- hexagonal MnCoGe, Pb at the Mn position, 1 of 12 replaced: r2SCAN+rVV10 substitution energy E_sub 3.86 eV
- YIr₆Ge₃Si (P-6m2), neutral missing Ir atom (12-fold site), 33-atom supercell, elemental reference states: DFT (LDA) (remark: doubtful: it includes the strain energy of another functional's geometry) E_f 1.40 eV
- AgNCO (P2₁/m), Sb at the O position, 1 of 8 replaced: TASK net μ_spin per cell 0.997 μB
- In₃GaAl₂Sb₆ (P2), Zn at the Al position, 1 of 4 replaced: DFT-PBEsol substitution energy E_sub 0.41 eV
- Sr4Ag (R-3m), Pd substituting for Ag, 1 in 7: hybrid DFT (HSE06) density of states within about 0.4 eV of the Fermi energy 0.841 states/eV per atom
- AgCuGa₄ (P4/mmm), Zn at the Ag position, 1 of 4 replaced: DFT (LDA) (remark: doubtful: it includes the strain energy of another functional's geometry) substitution energy E_sub 0.08 eV
- 6R-TaS2 (R3m), Mg substituting for Ta (site 1 of 2), 1 in 8: hybrid DFT (HSE06) density of states within about 0.4 eV of the Fermi energy 0.297 states/eV per atom
- ordered Ba₁.₅Ca₀.₅CoNaN (Fmmm): hybrid DFT (HSE06) density of states within about 0.4 eV of the Fermi energy 0.426 states/eV per atom
- Ba2TeS4 (P21/m), P substituting for S (site 1 of 3), 1 in 16: hybrid DFT (HSE06) calculated energy separation between the highest filled and lowest empty states 0.852 eV, net μ_spin per cell 1 μB, largest atomic spin magnetic moment 0.352 μB
- HfRh2Ga (I4/mmm): BEEF-vdW density of states within about 0.4 eV of the Fermi energy 0.307 states/eV per atom
- Rb₂MoOBr₅ (I4mm): PBEsol+DMFT largest long-lived d-shell local moment in the paramagnetic state 0.933 μB, instantaneous d-shell moment (maximum over sites) 1.762 μB
- Li₂CeN₂ (P-3m1): DFT (r2SCAN) calculated Eg^dir 1.655 eV
- Ge₃Si₂C (P3m1), (11-20) surface plane, 7.4 Å thin film: DFT (r2SCAN) (remark: doubtful: it includes the strain energy of another functional's geometry) surface energy γ 1.03 J/m²
- half-Heusler TiPtGe (F-43m), Ir substituting for Ti, 1 in 8: DFT (r2SCAN) unit cell dimension a 5.956 Å, mean dopant-site bond length (CN = 4) 2.595 Å, atomic volume change ΔΩ/Ω0 0.343 %
- Hf2ZrNbN4 (R-3m), (11-20) surface, 4.7 Å film: r2SCAN+D3(BJ) density of states within about 0.2 eV of the Fermi energy 0.614 states/eV per atom
- TiMo3 (Immm), (010) surface, 4.4 Å film: DFT (r2SCAN) surface energy γ 2.78 J/m²